AlMo3 (Pm-3n), Ni solute, chemical-potential range limited by precipitation of the pure elements or by vacancies forming spontaneously, without other compounds as competing phases by optB86b-vdW on r²SCAN geometries (remark: the same calculation in r2SCAN missed its lab check; this route is in doubt) -> equilibrium activation energy Q for diffusion via Mo vacancies in the Mo-rich limit, measured from its lowest-energy site 6.44 eV, equilibrium Ea for Mo-vacancy-assisted diffusion from the ground-state site, Al-rich 5.19 eV
Mo2C (Pbcn), Ga solute, chemical-potential range limited by precipitation of the pure elements or by vacancies forming spontaneously, without other compounds as competing phases by r²SCAN (remark: this method missed its lab check) -> equilibrium activation energy Q for diffusion via Mo vacancies in the Mo-rich limit, measured from its lowest-energy site 4.95 eV, equilibrium Ea for Mo-vacancy-assisted diffusion from the ground-state site, C-rich 4.70 eV
MoSi2 (I4/mmm), dissolved V, rich limits set by the pure elements or spontaneous vacancies, ignoring other compounds by r²SCAN (remark: this method missed its lab check; may not be converged with the cell's size; this route is in doubt) -> equilibrium activation energy Q for diffusion via Mo vacancies in the Mo-rich limit, measured from its lowest-energy site 10.31 eV, equilibrium Ea for Mo-vacancy-assisted diffusion from the ground-state site, Si-rich 8.90 eV
MoP (P-6m2), Ga solute, chemical-potential range limited by precipitation of the pure elements or by vacancies forming spontaneously, without other compounds as competing phases by RPBE on r²SCAN geometries (remark: the same calculation in r2SCAN missed its lab check; this route is in doubt) -> equilibrium activation energy Q for diffusion via Mo vacancies in the Mo-rich limit, measured from its lowest-energy site 8.33 eV, equilibrium Ea for Mo-vacancy-assisted diffusion from the ground-state site, P-rich 4.57 eV
MoC (P-6m2), dissolved Ag, rich limits set by the pure elements or spontaneous vacancies, ignoring other compounds by r²SCAN (remark: this method missed its lab check) -> equilibrium activation energy Q for diffusion via Mo vacancies in the Mo-rich limit, measured from its lowest-energy site 8.43 eV, equilibrium Ea for Mo-vacancy-assisted diffusion from the ground-state site, C-rich 8.00 eV